First-principles data

Formula	Symmetry	Case	Functional	Remark	Result
single Li atom on free-standing ML 1T-PtS$_2$ with a top-bottom S vacancy pair at the shortest possible separation	-	-	RPBE on r²SCAN+rVV10 geometries	the same calculation in r2SCAN+rVV10 missed its lab check; the empty opening is metastable	E$_{sheet}$ + E$_{free}$ atom − E$_{sheet}$+atom at the most stable site 2.70 eV; E$_{TS}$ (through-sheet penetration, free atom = 0) -1.26 eV; energy change from an adatom on the pristine sheet to the most stable site -0.86 eV; relative energy of the pass-through transition state (zero: adatom on pristine sheet) 0.58 eV
Cd adatom on free-standing 1H-WS$_2$ monolayer with a W monovacancy	-	-	rev-vdW-DF2 on r²SCAN+rVV10 geometries	the same calculation in r2SCAN+rVV10 missed its lab check	E$_{sheet}$ + E$_{free}$ atom − E$_{sheet}$+atom at the most stable site 1.61 eV; energy change from an adatom on the pristine sheet to the most stable site -1.45 eV
Cu	Fm$\bar{3}$m	Si_Cu + B_i defect complex, 108-site supercell, 4.05 Å apart, sharing 1 host neighbour, B beside 6 Cu	DFT (r2SCAN)	not checked against measurements; the lone B has another site of nearly the same energy; may not be converged with the k-mesh	binding energy E$_b$ (positive values indicate an attractive interaction) 0.017 eV
Pd adatom on porous free-standing graphene lacking one six-atom ring, with 6 in-plane O atoms taking the place of the rim atoms	-	-	HSE06+rVV10 on r²SCAN+rVV10 geometries	the same calculation in r2SCAN+rVV10 missed its lab check	E$_{sheet}$ + E$_{free}$ atom − E$_{sheet}$+atom at the most stable site 1.33 eV; E$_{TS}$ (through-sheet penetration, free atom = 0) -0.28 eV; energy change from an adatom on the pristine sheet to the most stable site -0.15 eV; relative energy of the pass-through transition state (zero: adatom on pristine sheet) 0.90 eV
isolated Al atom on suspended graphene with a 555-777 reconstructed double vacancy	-	-	HSE06+rVV10 on r²SCAN+rVV10 geometries	the same calculation in r2SCAN+rVV10 missed its lab check	E$_{sheet}$ + E$_{free}$ atom − E$_{sheet}$+atom at the most stable site 2.82 eV; E$_{TS}$ (through-sheet penetration, free atom = 0) 1.47 eV; energy change from an adatom on the pristine sheet to the most stable site -1.68 eV; relative energy of the pass-through transition state (zero: adatom on pristine sheet) 2.61 eV
Sc adatom on porous free-standing graphene lacking one six-atom ring, with 6 in-plane N atoms taking the place of the rim atoms	-	-	RPBE on r²SCAN+rVV10 geometries	the same calculation in r2SCAN+rVV10 missed its lab check	E$_{sheet}$ + E$_{free}$ atom − E$_{sheet}$+atom at the most stable site 6.72 eV; energy change from an adatom on the pristine sheet to the most stable site -5.86 eV
one Ag adatom on free-standing monolayer 1H-MoS$_2$ with two S vacancies, one per face at the closest possible separation, under 6% biaxial tensile strain	-	-	rev-vdW-DF2 on r²SCAN+rVV10 geometries	the same calculation in r2SCAN+rVV10 missed its lab check	E$_{sheet}$ + E$_{free}$ atom − E$_{sheet}$+atom at the most stable site 2.78 eV; E$_{TS}$ (through-sheet penetration, free atom = 0) -1.47 eV; energy change from an adatom on the pristine sheet to the most stable site -1.78 eV; relative energy of the pass-through transition state (zero: adatom on pristine sheet) -0.48 eV
one In atom on free-standing monolayer 1H-MoSe2 with two neighbouring empty Se columns	-	-	RPBE on r²SCAN+rVV10 geometries	the same calculation in r2SCAN+rVV10 missed its lab check	E$_{sheet}$ + E$_{free}$ atom − E$_{sheet}$+atom at the most stable site 1.88 eV; E$_{TS}$ (through-sheet penetration, free atom = 0) -0.79 eV; energy change from an adatom on the pristine sheet to the most stable site -1.40 eV; relative energy of the pass-through transition state (zero: adatom on pristine sheet) -0.31 eV
one Ca atom on free-standing monolayer 1H-WS2 with two neighbouring empty S columns	-	-	r²SCAN+rVV10	this method missed its lab check	E$_{sheet}$ + E$_{free}$ atom − E$_{sheet}$+atom at the most stable site 4.05 eV; E$_{TS}$ (through-sheet penetration, free atom = 0) 0.15 eV; most favourable site energy per Ca atom relative to bulk Ca -1.81 eV; ΔE$_{TS}$ for passing through the sheet (ref. bulk Ca) 2.39 eV; energy change from an adatom on the pristine sheet to the most stable site -2.83 eV; relative energy of the pass-through transition state (zero: adatom on pristine sheet) 1.37 eV
Ru	P6$_3$/mmc	H_i–H_i defect pair, 96-site supercell, 5.16 Å apart, sharing no host neighbours, each H beside 6 Ru	DFT (r2SCAN)	not checked against measurements	binding energy E$_b$ (positive values indicate an attractive interaction) -0.005 eV
one Zr atom on free-standing monolayer 1H-MoS2 with a vacancy of one Mo and three of its S neighbours (cut from the upper face)	-	-	HSE06+rVV10 on r²SCAN+rVV10 geometries	the same calculation in r2SCAN+rVV10 missed its lab check	E$_{sheet}$ + E$_{free}$ atom − E$_{sheet}$+atom at the most stable site 8.73 eV; energy change from an adatom on the pristine sheet to the most stable site -5.60 eV
one Ir atom on substrate-free monolayer 1H-MoTe$_2$ with an isolated O_Te point defect in the top Te sublayer	-	-	RPBE on r²SCAN+rVV10 geometries	the same calculation in r2SCAN+rVV10 missed its lab check	E$_{sheet}$ + E$_{free}$ atom − E$_{sheet}$+atom at the most stable site 3.88 eV; energy change from an adatom on the pristine sheet to the most stable site -1.16 eV